Relaxed structures from a DFT study of these cases:
- an O vacancy with added NH near the interface of amorphous HfO2 on amorphous In2O3
- an O vacancy near the interface of amorphous HfO2 on amorphous In2O3

They can include metastable forms and reference structures, such as a clean host or a free molecule. Learned potentials proposed many of the starting structures, and made any amorphous part.

A periodic cell (HHf40In52NO157, charge +6), relaxed in r2SCAN:
251
Lattice="11 0 0 0 11 0 0 0 26.2338" pbc="T T T"
O 7.816 3.79 0.021
O 10.912 9.548 0.037
Hf 7.729 8.25 0.147
O 9.552 7.18 0.217
O 5.927 9.524 0.196
Hf 5.715 5.46 0.339
O 0.072 4.652 0.442
In 1.941 5.731 0.435
In 9.831 0.296 0.594
O 1.109 0.845 0.617
O 4.034 6.477 0.58
O 7.746 0.993 0.741
O 2.759 3.733 1.024
O 2.817 9.595 1.205
In 5.777 0.365 1.378
In 0.808 2.938 1.376
In 4.495 8.341 1.456
O 3.816 1.296 1.596
O 8.695 9.399 1.627
O 6.625 7.27 1.718
O 9.945 2.067 1.861
In 10.686 8.354 1.89
In 7.939 2.892 2.054
O 5.661 4.562 2.125
O 1.429 7.124 2.076
In 2.173 0.163 2.471
O 6.15 1.959 2.727
In 4.226 3.058 2.718
O 0.982 4.813 3.032
O 5.538 9.941 3.016
O 0.233 10.183 3.081
In 7.452 9.033 3.227
O 1.405 2.011 3.29
O 8.196 4.668 3.299
O 4.342 7.329 3.424
In 6.348 5.98 3.499
In 10.118 5.381 3.728
O 9.873 7.464 3.71
In 2.437 6.362 3.751
In 10.356 1.443 3.856
O 8.34 1.936 4.08
O 3.518 4.473 4.201
O 2.716 10.518 4.462
In 6.398 0.866 4.595
O 4.36 1.956 4.632
O 7.001 7.594 4.622
In 1.609 3.578 4.737
In 4.266 8.97 4.772
O 7.916 10.314 4.81
O 10.434 3.453 4.878
In 0.854 9.595 5.033
O 2.276 7.982 5.196
In 8.217 3.643 5.377
O 6.362 5.008 5.468
In 8.844 7.586 5.636
O 10.813 0.525 5.663
O 1.314 5.507 5.733
In 4.861 3.591 5.845
O 9.22 5.549 5.9
O 5.137 10.534 5.941
In 3.33 0.801 6.089
O 6.745 2.317 6.141
O 10.323 8.91 6.418
O 1.984 2.539 6.502
In 9.069 10.703 6.473
O 4.58 7.914 6.802
In 2.638 6.738 6.923
In 10.795 4.859 7.092
In 5.935 6.313 7.064
O 4.064 5.127 7.22
O 7.538 7.803 7.316
O 1.904 10.787 7.401
O 4.398 2.234 7.509
In 0.427 1.533 7.554
O 9.907 3.015 7.718
In 5.888 9.425 7.669
O 7.476 10.871 7.772
In 6.323 1.625 8.159
O 1.263 7.414 8.287
O 10.121 0.068 8.415
In 3.029 3.555 8.38
In 0.346 9.269 8.423
O 1.326 4.674 8.524
O 7.026 3.571 8.553
O 4.854 10.921 8.857
O 9.754 5.635 9.032
O 6.243 6.275 9.159
In 8.25 7.153 9.216
In 2.835 0.175 9.328
O 1.748 1.985 9.309
In 8.944 3.677 9.467
O 9.631 8.706 9.682
O 6.626 9.07 9.717
In 8.461 10.495 9.735
In 0.799 6.109 9.872
O 1.538 9.768 10.048
In 5.897 4.402 10.093
O 7.179 1.099 10.245
O 3.917 3.821 10.305
In 5.522 10.654 10.898
In 5.714 7.522 10.97
O 10.335 2.96 11.053
O 3.551 7.232 11.061
In 1.471 2.849 11.157
O 7.668 3.844 11.203
O 3.532 0.335 11.315
O 8.003 7.098 11.343
O 1.602 4.905 11.545
O 0.538 7.339 11.503
In 2.176 8.745 11.676
O 5.732 5.618 11.865
In 9.69 8.364 11.86
O 8.586 10.213 12.015
In 3.634 5.316 12.058
In 7.365 2.051 12.221
O 9.816 4.866 12.267
N 10.168 3.534 12.356
O 5.605 9.059 12.354
O 5.885 0.744 12.702
In 7.758 5.51 12.723
H 9.382 3.028 12.769
In 3.872 1.654 12.874
O 1.555 1.894 12.976
O 0.433 9.653 12.95
In 0.38 5.955 13.144
O 4.304 3.614 13.183
O 3.08 9.043 13.511
O 9.685 7.25 13.631
In 6.968 9.906 13.63
In 9.964 10.93 13.554
O 8.969 1.697 13.674
O 6.988 3.326 13.919
O 3.984 6.11 14.199
O 1.325 4.417 14.294
In 1.935 10.577 14.357
Hf 0.331 2.744 14.567
O 6.977 5.745 14.601
O 3.596 0.824 14.71
Hf 5.336 4.325 14.801
Hf 4.257 8.146 14.816
O 8.845 9.545 14.783
O 0.944 6.829 14.95
O 6.217 8.317 14.991
O 0.302 0.702 15.07
O 6.899 0.387 15.215
O 9.676 3.689 15.432
Hf 10.422 8.108 15.399
Hf 7.909 2.322 15.499
Hf 2.446 5.583 15.638
O 1.167 9.21 15.748
O 3.534 3.89 15.921
O 5.884 2.732 16.181
O 3.975 9.727 16.227
Hf 4.87 0.642 16.293
O 9.227 6.636 16.294
Hf 7.131 6.913 16.305
O 3.302 7.29 16.395
O 9.18 1.035 16.548
O 0.981 2.571 16.511
O 5.628 5.518 16.654
Hf 8.124 10.309 16.67
O 9.943 9.335 17.055
Hf 9.412 4.796 17.193
O 8.022 3.368 17.339
Hf 0.105 0.961 17.417
O 1.754 5.128 17.433
O 7.267 8.584 17.418
Hf 2.336 8.804 17.371
O 6.315 0.044 17.607
O 3.586 1.218 17.67
Hf 2.601 3.205 17.708
Hf 6.244 4.142 17.954
O 7.66 5.746 18.145
O 0.786 7.594 18.059
O 1.286 10.469 18.117
O 4.429 3.538 18.537
O 10.591 4.569 18.737
O 8.519 10.362 18.848
O 1.462 1.827 18.93
O 10.047 1.692 19.015
Hf 10.25 8.786 19.019
O 3.184 9.182 19.21
Hf 6.535 9.808 19.159
Hf 1.249 5.949 19.34
O 5.839 7.972 19.443
Hf 2.902 0.287 19.477
O 3.184 6.352 19.617
O 2.139 4.007 19.663
O 9.035 7.44 19.789
O 6.169 4.608 20.025
O 4.94 10.827 19.965
Hf 0.212 3.085 20.136
Hf 7.19 6.527 20.15
Hf 8.934 0.715 20.448
O 10.536 10.152 20.434
Hf 4.115 3.826 20.519
Hf 4.038 7.79 20.521
O 7.208 1.928 20.593
O 0.478 7.665 20.566
O 3.672 1.851 20.778
O 7.199 10.38 21.063
O 0.296 5.094 21.154
O 8.464 5.288 21.239
O 9.575 2.632 21.335
O 1.963 10.892 21.273
Hf 5.628 0.925 21.549
O 5.522 6.748 21.503
Hf 7.485 3.626 21.804
Hf 9.898 6.693 21.835
Hf 0.895 9.261 21.826
O 1.086 2.635 22.003
O 3.207 4.84 22.001
O 7.842 7.72 21.965
O 2.799 8.2 22.049
O 5.386 3.01 22.125
O 9.277 0.304 22.417
O 10.039 8.668 22.663
O 4.268 0.088 22.763
Hf 2.467 1.209 22.872
Hf 8.064 9.695 22.888
Hf 1.322 4.585 23.002
O 6.501 4.9 23.189
O 0.689 6.624 23.182
Hf 10.23 1.952 23.298
Hf 6.534 6.911 23.357
O 6.8 0.446 23.541
O 8.202 2.912 23.514
Hf 4.477 4.502 23.601
O 6.203 8.942 23.626
O 0.787 0.739 23.802
O 3.03 2.933 23.848
O 9.241 6.406 23.864
O 4.59 6.547 23.919
O 1.204 9.167 23.869
O 10.761 3.832 24.028
Hf 2.692 7.43 23.987
O 2.521 5.346 24.517
Hf 5.061 10.409 24.521
Hf 10.512 7.989 24.682
O 8.645 9.145 24.805
O 3.124 0.494 24.913
O 3.588 8.99 24.934
O 9.376 1.3 25.053
Hf 7.44 1.907 25.097
In 9.432 4.931 25.398
O 6.913 6.645 25.417
O 5.03 3.948 25.488
O 5.504 1.208 25.607
O 1.348 7.485 25.62
Hf 1.859 10.096 25.654
In 3.595 2.311 25.88

A periodic cell (HHf40In52NO157, charge +6), relaxed in r2SCAN:
251
Lattice="11 0 0 0 11 0 0 0 26.2338" pbc="T T T"
Hf 7.705 8.269 0.207
O 5.907 9.541 0.166
Hf 5.557 5.538 0.306
O 9.531 7.224 0.411
In 9.779 0.294 0.543
O 10.79 4.705 0.534
In 1.857 5.7 0.481
O 1.122 0.874 0.609
O 3.9 6.554 0.594
O 7.682 0.993 0.688
O 2.601 3.746 1.028
O 2.736 9.622 1.231
In 5.751 0.394 1.392
In 4.447 8.401 1.508
O 3.795 1.363 1.622
In 0.7 2.966 1.565
O 8.646 9.55 1.576
O 6.556 7.326 1.699
O 9.874 1.973 1.814
In 10.727 8.592 1.905
In 7.919 2.947 2.027
O 5.581 4.621 2.071
O 1.082 6.951 2.161
In 10.046 5.746 2.337
In 2.16 0.242 2.489
O 6.146 2.008 2.696
In 4.184 3.132 2.747
O 5.521 9.88 2.94
O 0.547 4.533 3.107
O 8.272 4.847 3.076
O 0.237 10.23 3.147
In 7.509 9.08 3.264
O 1.228 1.933 3.441
In 6.347 6.053 3.404
O 4.252 7.342 3.413
O 9.558 7.589 3.432
In 10.196 1.168 3.789
In 2.272 6.376 3.794
O 8.427 2.206 4.016
O 3.308 4.5 4.154
O 2.775 10.633 4.467
In 6.482 1.096 4.612
O 4.414 2.097 4.641
O 8.055 10.582 4.603
O 6.998 7.63 4.657
In 4.278 9.059 4.716
In 1.329 3.639 4.817
O 2.29 8.07 5.157
In 0.97 9.722 5.153
In 8.384 3.871 5.285
O 6.378 5.094 5.281
In 9.031 7.44 5.462
O 10.708 0.434 5.643
O 1.243 5.644 5.72
O 10.435 3.275 5.844
In 4.856 3.763 5.81
O 5.205 10.702 5.848
In 3.386 0.949 6.098
O 6.832 2.554 6.09
O 9 5.608 6.319
O 10.398 8.832 6.369
In 8.984 10.474 6.468
O 2.067 2.66 6.566
In 6.118 6.613 6.712
O 4.645 8.098 6.687
In 2.689 6.771 6.863
O 7.698 8.212 7.135
O 4.251 5.296 7.158
In 0.24 1.74 7.3
In 10.813 4.976 7.283
O 1.846 10.98 7.345
O 4.499 2.395 7.534
In 5.845 9.634 7.612
O 7.439 0.078 7.72
In 6.456 1.89 8.082
O 10.058 0.201 8.285
O 1.696 7.895 8.276
In 3.035 3.667 8.36
O 1.68 5.219 8.401
In 0.364 9.456 8.364
O 7.281 3.769 8.497
O 10.565 3.239 8.574
O 6.323 6.602 8.884
O 4.71 10.976 8.85
In 8.354 7.337 8.967
O 9.811 5.879 9.052
In 2.731 0.324 9.308
O 1.999 2.231 9.563
O 9.612 8.933 9.575
O 6.659 9.309 9.638
In 9.034 4.005 9.663
In 5.935 4.744 9.722
In 8.46 10.734 9.674
In 1.702 6.599 9.902
O 1.317 10.069 10.093
O 7.078 1.265 10.234
O 4.057 4.165 10.18
In 5.698 7.751 10.72
In 5.502 10.77 10.823
O 3.478 7.41 10.886
In 1.215 3.029 11.232
O 7.45 4.1 11.162
O 8.01 7.303 11.195
O 3.457 0.14 11.399
O 10.107 2.999 11.369
O 0.678 7.57 11.437
O 1.775 5.044 11.616
In 9.742 8.411 11.624
O 5.719 5.932 11.672
In 2.291 9.15 11.655
O 9.617 5.117 11.976
In 3.813 5.315 12.033
In 6.787 2.455 12.105
O 8.71 10.271 12.071
O 5.657 9.132 12.273
N 9.74 3.83 12.487
In 7.635 5.795 12.571
O 5.831 0.785 12.694
In 3.753 1.581 12.891
In 0.399 6.061 12.908
O 4.688 3.485 12.985
O 0.834 10.046 12.954
O 1.718 2.232 13.142
H 9.193 2.408 13.307
O 10.86 3.935 13.276
O 9.945 7.473 13.538
O 3.187 8.874 13.53
In 7.035 9.938 13.541
In 10.089 10.742 13.622
O 9.462 1.725 13.965
O 7.143 3.115 14.079
O 4.02 5.997 14.18
O 6.937 5.653 14.493
In 2.112 10.356 14.623
Hf 0.374 2.492 14.731
O 3.631 0.794 14.759
Hf 5.433 4.165 14.815
Hf 4.371 8.047 14.798
O 8.948 9.429 14.826
O 6.326 8.258 14.926
O 0.854 6.099 14.951
O 7.032 0.307 15.2
O 0.402 0.529 15.241
Hf 10.468 7.876 15.458
Hf 7.997 2.201 15.686
O 9.757 3.523 15.738
O 3.454 3.765 15.749
O 1.251 8.767 15.685
Hf 2.593 5.571 15.759
O 9.187 6.442 16.242
O 3.93 9.658 16.185
Hf 4.923 0.601 16.323
O 5.89 2.618 16.258
Hf 7.144 6.799 16.283
O 3.491 7.193 16.461
O 9.242 0.862 16.645
O 1.04 2.5 16.611
O 5.66 5.365 16.601
Hf 8.178 10.129 16.669
O 9.967 9.098 17.076
Hf 9.396 4.69 17.33
O 7.251 8.438 17.399
Hf 2.387 8.655 17.44
Hf 0.161 0.868 17.514
O 8.01 3.223 17.516
O 1.938 5.052 17.532
O 6.35 10.902 17.57
O 3.65 1.153 17.704
Hf 2.628 3.097 17.797
Hf 6.258 4.072 18.027
O 1.402 10.371 18.006
O 0.837 7.454 18.099
O 7.625 5.677 18.172
O 4.436 3.509 18.562
O 10.683 4.49 18.769
O 8.549 10.218 18.849
O 1.508 1.711 18.988
O 10.077 1.614 19.066
Hf 10.256 8.643 19.064
Hf 6.552 9.7 19.165
O 3.216 9.069 19.254
Hf 1.304 5.848 19.434
Hf 2.961 0.178 19.52
O 5.85 7.888 19.486
O 2.168 3.893 19.731
O 3.236 6.255 19.694
O 9.032 7.324 19.82
O 4.982 10.748 19.959
O 6.173 4.529 20.078
Hf 0.237 2.99 20.206
Hf 7.169 6.456 20.244
O 10.586 10.056 20.41
Hf 8.94 0.613 20.46
O 7.232 1.851 20.62
Hf 4.142 3.752 20.578
O 0.492 7.56 20.603
Hf 4.077 7.691 20.624
O 3.714 1.767 20.784
O 7.225 10.285 21.053
O 0.316 4.985 21.197
O 8.483 5.185 21.272
O 1.993 10.79 21.28
O 9.589 2.533 21.371
Hf 5.662 0.835 21.584
O 5.518 6.644 21.573
Hf 7.502 3.543 21.858
Hf 9.914 6.596 21.889
Hf 0.909 9.172 21.872
O 1.11 2.526 22.019
O 3.229 4.77 22.039
O 7.85 7.613 22.001
O 2.794 8.1 22.113
O 5.406 2.921 22.174
O 9.294 0.192 22.4
O 10.043 8.572 22.682
O 4.265 10.992 22.744
Hf 2.495 1.127 22.89
Hf 8.066 9.601 22.9
Hf 1.357 4.496 23.057
O 6.512 4.823 23.249
O 0.66 6.514 23.224
Hf 10.255 1.819 23.304
Hf 6.544 6.845 23.434
O 6.789 0.402 23.496
O 8.284 2.933 23.575
O 6.186 8.887 23.602
Hf 4.489 4.434 23.652
O 0.807 0.602 23.794
O 2.995 2.887 23.856
O 9.22 6.313 23.915
O 1.188 9.059 23.909
O 10.844 3.668 24.084
O 4.614 6.46 24.052
Hf 2.678 7.371 24.084
Hf 5.044 10.355 24.547
O 2.504 5.287 24.566
Hf 10.501 7.896 24.74
O 8.625 9.029 24.797
O 3.131 0.466 24.89
O 9.318 1.167 24.98
O 3.562 8.964 24.972
Hf 7.382 1.842 25.095
In 9.326 4.662 25.206
O 6.92 6.622 25.468
O 5.448 1.188 25.572
O 4.93 3.926 25.557
O 1.301 7.412 25.668
Hf 1.829 10.123 25.66
In 3.482 2.286 25.922
O 7.766 3.68 26.203
O 10.884 9.564 26.221

A periodic cell (HHf40In52NO157, charge +6), relaxed in r2SCAN:
251
Lattice="11 0 0 0 11 0 0 0 26.2338" pbc="T T T"
O 10.967 9.74 0.035
Hf 7.712 8.359 0.167
O 5.903 9.659 0.211
Hf 5.679 5.464 0.297
In 9.65 0.327 0.442
In 1.911 5.771 0.437
O 9.56 7.367 0.361
O 1.429 1.112 0.561
O 10.83 4.775 0.607
O 4.005 6.524 0.558
O 7.675 1.164 0.656
O 2.643 3.847 1.084
O 2.818 9.721 1.212
In 5.828 0.517 1.4
In 4.471 8.41 1.352
O 8.694 9.679 1.534
In 0.737 3.032 1.586
O 3.932 1.469 1.677
O 9.933 1.936 1.777
O 6.627 7.571 1.788
In 10.747 8.708 1.904
In 8.078 3.096 2.094
O 5.633 4.75 2.144
O 1.086 7.046 2.155
In 10.157 5.857 2.442
In 2.259 0.329 2.481
In 4.312 3.233 2.732
O 8.268 5.116 2.683
O 6.351 2.142 2.792
O 0.703 4.662 3.204
In 7.626 9.167 3.244
O 5.755 10.232 3.156
O 0.334 10.298 3.188
O 4.241 7.503 3.324
O 1.273 2 3.444
In 6.532 6.138 3.429
O 9.548 7.75 3.46
In 2.338 6.451 3.74
In 10.201 1.129 3.753
O 8.956 2.737 4.114
O 3.474 4.599 4.174
O 2.887 10.64 4.414
In 6.397 0.952 4.547
O 8.294 10.8 4.521
O 4.428 2.124 4.616
O 6.966 7.783 4.668
In 4.394 9.081 4.703
In 1.599 3.662 4.764
O 2.297 8.096 5.166
In 1.06 9.825 5.221
O 6.506 5.104 5.427
In 8.934 7.508 5.506
O 10.823 0.618 5.679
In 4.933 3.753 5.826
In 8.402 3.752 5.801
O 1.44 5.554 5.81
O 9.408 5.579 5.882
O 5.276 10.641 5.941
In 3.444 0.94 6.051
O 6.863 2.33 6.091
O 10.352 8.902 6.357
O 2.018 2.634 6.514
In 9.098 10.672 6.48
O 4.642 8.047 6.747
In 2.796 6.872 6.821
In 6.016 6.454 6.99
O 4.141 5.237 7.213
O 7.592 7.984 7.24
O 2.046 10.774 7.196
In 10.954 5.358 7.305
O 10.002 3.286 7.356
In 0.422 1.671 7.483
O 4.461 2.391 7.463
In 5.97 9.54 7.679
O 7.609 10.951 7.867
In 6.384 1.698 8.113
O 1.249 7.323 8.162
O 10.331 0.063 8.28
In 3.046 3.6 8.442
In 0.239 9.132 8.412
O 7.142 3.633 8.47
O 4.905 0.114 8.785
O 1.341 4.689 8.794
O 9.556 5.79 8.847
In 2.883 0.165 9.144
O 6.265 6.364 9.08
In 8.21 7.344 9.162
O 1.754 1.927 9.296
In 9.065 3.795 9.322
O 9.523 8.947 9.71
O 6.332 9.094 9.765
In 8.922 0.069 9.898
O 1.581 9.758 9.896
In 6.07 4.502 10.035
In 1.648 6.304 10.022
O 9.737 2.065 10.219
O 4.103 3.911 10.246
O 7.135 1.214 10.252
O 3.493 7.25 10.779
In 5.633 10.77 10.808
H 0.514 10.428 10.942
In 5.663 7.549 10.969
In 0.643 1.962 11.071
O 10.291 4.772 11.219
O 3.5 0.08 11.287
O 7.813 4.017 11.265
O 7.885 7.189 11.263
O 0.627 7.619 11.308
O 10.903 0.01 11.471
In 2.471 8.936 11.556
O 5.752 5.667 11.848
In 9.575 8.329 11.814
N 10.691 3.873 11.939
O 1.787 5.171 11.864
In 3.779 5.118 12.088
O 8.398 10.194 12.115
In 7.534 2.145 12.21
O 5.922 0.773 12.637
In 7.812 5.621 12.747
O 5.37 8.815 12.683
In 3.768 1.599 12.76
O 1.527 2.088 12.988
In 0.49 6.338 12.981
O 4.456 3.473 13.191
O 10.684 4.135 13.183
O 9.492 6.801 13.402
O 10.942 8.919 13.488
O 2.837 8.971 13.533
In 9.963 10.749 13.502
In 6.88 9.924 13.629
O 9.32 1.744 13.704
O 7.121 3.296 13.968
O 3.973 6.108 14.161
Hf 0.185 2.456 14.561
O 6.852 5.774 14.581
Hf 4.341 8.13 14.612
O 3.649 0.888 14.655
Hf 5.386 4.269 14.812
O 8.727 9.395 14.826
In 2.137 10.448 14.819
O 0.346 0.465 15.007
O 0.799 6.306 14.998
O 6.973 0.437 15.179
O 6.206 8.401 15.176
Hf 10.414 8.082 15.331
Hf 7.986 2.304 15.537
O 9.753 3.624 15.584
O 3.402 3.896 15.796
Hf 2.554 5.709 15.758
O 1.227 8.845 15.802
O 3.851 9.773 16.084
O 5.867 2.705 16.187
O 9.149 6.595 16.246
Hf 4.916 0.709 16.257
Hf 7.089 6.904 16.346
O 1.002 2.429 16.442
O 3.506 7.305 16.409
O 9.241 0.965 16.521
Hf 8.129 10.232 16.639
O 5.605 5.439 16.669
O 9.999 9.306 17.03
Hf 9.394 4.802 17.213
O 8.002 3.342 17.36
Hf 0.109 0.9 17.485
O 1.83 5.138 17.493
O 7.366 8.52 17.518
Hf 2.393 8.692 17.456
O 6.279 10.918 17.516
O 3.633 1.254 17.639
Hf 2.574 3.184 17.69
Hf 6.239 4.122 18.003
O 1.464 10.481 17.963
O 0.813 7.566 18.149
O 7.624 5.728 18.184
O 4.38 3.579 18.519
O 10.614 4.575 18.728
O 8.519 10.376 18.828
O 1.46 1.812 18.914
O 10.046 1.688 19.023
Hf 10.206 8.733 19.016
Hf 6.545 9.787 19.152
O 3.219 9.17 19.273
Hf 1.241 5.932 19.419
Hf 2.944 0.281 19.459
O 5.815 7.981 19.479
O 2.119 3.983 19.685
O 3.186 6.343 19.652
O 9.014 7.412 19.835
O 4.976 10.894 19.895
Hf 0.202 3.08 20.147
O 6.13 4.608 20.052
Hf 7.153 6.537 20.193
Hf 8.909 0.718 20.442
O 10.561 10.134 20.362
Hf 4.081 3.845 20.526
O 7.202 1.953 20.586
O 0.451 7.649 20.617
Hf 4.047 7.757 20.599
O 3.661 1.863 20.774
O 7.197 10.381 21.057
O 0.266 5.082 21.177
O 1.958 10.894 21.235
O 9.561 2.633 21.326
O 8.423 5.302 21.3
Hf 5.626 0.935 21.539
O 5.513 6.717 21.546
Hf 7.445 3.644 21.831
Hf 0.887 9.273 21.837
Hf 9.881 6.711 21.88
O 1.068 2.636 21.994
O 3.187 4.855 22.017
O 7.828 7.729 22.008
O 5.361 3.019 22.149
O 2.773 8.198 22.087
O 9.287 0.293 22.382
O 4.263 0.04 22.693
O 10.033 8.683 22.684
Hf 2.475 1.217 22.839
Hf 8.062 9.698 22.9
Hf 1.315 4.59 23.027
O 0.643 6.617 23.221
Hf 10.231 1.942 23.263
O 6.47 4.89 23.296
Hf 6.507 6.916 23.399
O 6.765 0.503 23.493
O 8.244 3.011 23.516
Hf 4.435 4.505 23.639
O 6.235 8.96 23.691
O 0.791 0.729 23.772
O 2.946 2.966 23.857
O 9.211 6.447 23.943
O 1.2 9.171 23.895
O 4.569 6.552 23.968
Hf 2.67 7.463 24.044
O 10.797 3.797 24.08
O 2.482 5.372 24.548
Hf 5.06 10.478 24.514
Hf 10.515 8.016 24.731
O 3.158 0.522 24.802
O 8.691 9.24 24.831
O 9.288 1.342 24.96
O 3.591 9.023 24.98
Hf 7.333 2.002 25.06
In 9.351 4.818 25.269
O 4.902 3.953 25.548
O 6.886 6.731 25.483
O 5.431 1.276 25.568
Hf 1.89 10.208 25.637
O 1.322 7.515 25.671
In 3.367 2.304 25.95
O 7.712 3.855 26.191

A periodic cell (HHf40In52NO157, charge +5, net moment 1 μB), relaxed in r2SCAN:
251
Lattice="11 0 0 0 11 0 0 0 26.2338" pbc="T T T"
O 0.026 9.735 0.077
O 9.523 7.313 0.151
O 5.878 9.74 0.239
Hf 5.501 5.592 0.253
In 9.63 0.27 0.406
In 1.819 5.804 0.49
O 1.496 1.128 0.555
O 3.865 6.648 0.58
O 7.689 1.174 0.701
O 10.816 4.805 0.742
O 2.625 3.88 1.091
O 2.84 9.747 1.228
In 5.828 0.574 1.406
In 4.484 8.477 1.443
O 8.66 9.588 1.408
In 0.743 3.016 1.598
O 3.944 1.496 1.675
O 6.561 7.612 1.679
O 9.981 1.86 1.758
In 10.711 8.664 1.888
In 8.128 3.075 2.061
O 5.567 4.819 2.078
O 1.037 7.028 2.228
In 2.27 0.326 2.508
In 4.335 3.249 2.736
O 8.232 5.109 2.704
In 10.158 5.787 2.75
O 6.358 2.199 2.814
In 7.606 9.18 3.143
O 5.726 10.241 3.126
O 0.337 10.262 3.198
O 0.782 4.635 3.282
O 1.295 1.986 3.445
In 6.493 6.184 3.368
O 4.263 7.479 3.369
O 9.494 7.773 3.423
In 10.229 1.1 3.764
In 2.347 6.419 3.782
O 9.042 2.774 4.029
O 3.512 4.579 4.198
In 6.377 0.947 4.541
O 2.887 10.639 4.452
O 8.297 10.798 4.484
O 4.392 2.095 4.629
O 6.931 7.837 4.604
In 4.391 9.071 4.745
In 1.663 3.589 4.822
O 2.302 8.087 5.174
In 1.067 9.828 5.262
O 6.524 5.152 5.403
In 8.873 7.593 5.491
O 9.501 5.668 5.586
O 10.858 0.657 5.719
In 8.413 3.84 5.651
In 4.978 3.749 5.795
O 1.505 5.537 5.81
O 5.291 10.646 5.934
O 6.892 2.384 6.022
In 3.432 0.901 6.136
O 10.361 8.888 6.353
In 9.139 10.679 6.466
O 1.963 2.534 6.578
In 2.815 6.89 6.842
O 4.647 8.066 6.766
In 6.001 6.458 6.997
O 9.921 3.447 7.16
O 4.152 5.239 7.192
In 10.911 5.424 7.182
O 7.554 8.028 7.216
O 2.18 10.533 7.296
O 4.5 2.418 7.419
In 0.254 1.854 7.677
In 5.969 9.587 7.686
O 7.633 10.992 7.833
In 6.444 1.748 8.053
O 10.399 0.004 8.237
O 1.293 7.305 8.209
In 3.036 3.57 8.387
In 0.34 9.139 8.448
O 7.105 3.691 8.465
O 1.25 4.6 8.677
O 9.489 5.897 8.683
O 4.951 0.196 8.758
O 6.219 6.427 9.08
In 8.165 7.441 9.159
In 2.895 0.094 9.258
O 1.862 1.915 9.301
In 9.03 3.941 9.295
O 10.097 2.217 9.62
O 9.559 8.972 9.713
O 6.263 9.121 9.792
In 9.095 0.159 9.901
In 5.991 4.548 10.015
In 1.603 6.125 9.995
O 1.519 9.766 10.123
O 4.021 4.015 10.192
O 7.345 1.264 10.291
In 5.722 10.907 10.76
In 0.747 2.311 11.029
O 3.317 7.168 10.964
In 5.531 7.595 10.975
H 0.492 10.706 10.97
O 3.652 0.29 11.246
O 10.089 4.702 11.214
O 7.854 7.185 11.234
O 7.647 4.002 11.268
O 0.449 7.307 11.276
O 10.837 0.33 11.404
O 1.708 4.84 11.751
O 5.675 5.717 11.821
In 9.55 8.287 11.79
In 1.999 8.685 11.818
N 10.2 3.611 11.945
In 3.702 5.138 12.101
O 8.452 10.157 12.095
In 7.537 2.192 12.309
O 6.01 0.754 12.663
In 7.724 5.657 12.71
In 3.755 1.642 12.788
O 5.502 8.665 12.817
In 0.26 5.894 12.869
O 1.522 2.159 13.021
O 4.499 3.503 13.177
O 10.379 3.97 13.237
O 0.108 8.984 13.273
O 9.458 6.854 13.436
In 10.024 10.765 13.423
O 2.993 9.089 13.533
In 6.943 9.937 13.609
O 9.247 1.676 13.799
O 7.14 3.332 14.07
O 3.94 6.117 14.147
O 6.771 5.856 14.545
Hf 0.147 2.449 14.55
Hf 4.427 8.126 14.602
O 3.683 0.912 14.682
Hf 5.386 4.273 14.833
O 0.806 6.259 14.837
O 8.823 9.38 14.754
In 2.168 10.46 14.853
O 0.356 0.448 14.989
O 6.983 0.403 15.206
Hf 10.438 8.011 15.213
O 6.257 8.484 15.328
Hf 7.984 2.255 15.607
O 9.757 3.564 15.692
Hf 2.527 5.725 15.725
O 1.236 8.777 15.736
O 3.418 3.927 15.799
O 3.852 9.771 16.116
O 5.864 2.681 16.23
O 9.172 6.544 16.221
Hf 4.938 0.679 16.281
O 1.032 2.414 16.428
Hf 7.117 6.888 16.358
O 3.512 7.285 16.412
O 9.239 0.887 16.566
Hf 8.149 10.139 16.612
O 5.646 5.423 16.68
O 9.992 9.17 16.977
Hf 9.39 4.775 17.262
O 8.002 3.3 17.435
Hf 2.395 8.682 17.431
Hf 0.123 0.913 17.475
O 1.804 5.124 17.471
O 6.308 10.86 17.524
O 7.436 8.452 17.606
O 3.654 1.24 17.664
Hf 2.578 3.185 17.68
O 1.466 10.477 17.901
Hf 6.239 4.1 18.025
O 0.837 7.546 18.146
O 7.637 5.707 18.205
O 4.375 3.578 18.529
O 10.62 4.567 18.768
O 8.564 10.34 18.814
O 1.474 1.799 18.916
O 10.066 1.69 19.027
Hf 10.209 8.703 18.983
Hf 6.58 9.756 19.157
O 3.163 9.135 19.294
Hf 1.254 5.922 19.42
Hf 2.947 0.265 19.458
O 5.794 7.964 19.49
O 2.117 3.971 19.686
O 3.212 6.291 19.673
O 9.054 7.363 19.848
O 4.974 10.837 19.901
O 6.117 4.614 20.068
Hf 0.215 3.071 20.163
Hf 7.154 6.546 20.19
O 10.6 10.108 20.323
Hf 8.931 0.707 20.429
O 7.196 1.923 20.542
Hf 4.066 3.832 20.536
O 0.49 7.623 20.612
Hf 4.047 7.728 20.61
O 3.655 1.839 20.765
O 7.229 10.374 21.044
O 0.274 5.086 21.197
O 9.551 2.651 21.307
O 8.383 5.322 21.337
O 1.956 10.896 21.254
Hf 5.63 0.896 21.533
O 5.523 6.727 21.611
Hf 7.434 3.609 21.784
Hf 0.914 9.249 21.814
Hf 9.879 6.708 21.863
O 1.051 2.646 22.034
O 3.186 4.844 22.042
O 7.788 7.806 21.953
O 5.353 2.981 22.131
O 2.797 8.137 22.129
O 9.335 0.298 22.367
O 10.057 8.692 22.642
O 4.267 10.995 22.694
Hf 2.468 1.206 22.868
Hf 8.105 9.712 22.908
Hf 1.278 4.606 23.073
Hf 10.21 1.988 23.286
O 6.485 4.808 23.301
O 0.559 6.611 23.28
O 6.749 0.377 23.436
O 8.18 2.855 23.423
Hf 6.654 6.811 23.403
Hf 4.442 4.48 23.645
O 0.799 0.781 23.84
O 9.036 6.521 23.845
O 2.938 2.966 23.879
O 1.244 9.203 23.881
O 10.7 3.888 24.1
O 4.673 6.494 24.113
Hf 2.735 7.466 24.105
O 6.491 8.826 24.075
Hf 5.113 10.504 24.528
O 2.476 5.39 24.564
Hf 10.539 8.078 24.699
O 3.213 0.529 24.813
O 8.86 9.41 24.836
O 9.291 1.37 24.978
O 3.641 9.038 24.977
Hf 7.372 2.097 25.112
In 9.35 5.105 25.438
O 5.485 1.303 25.528
O 6.967 6.59 25.518
O 4.896 3.954 25.567
Hf 1.925 10.224 25.648
O 1.34 7.554 25.672
In 3.346 2.325 25.965
O 7.847 3.815 26.181
Hf 7.59 8.426 26.164
